NaCl-type MgO ((111) film clamped to the lattice of VN, space group R-3m, pseudocubic axes a ≤ b ≤ c) was studied in DFT-PBEsol (remark: not checked against measurements), where its lattice constant a equals 4.137 Å, its lattice constant b equals 4.137 Å, its lattice constant c equals 4.137 Å, its volume per formula unit equals 17.67 Å³ and its largest deviation of a cell angle from 90° equals 1.7 degrees.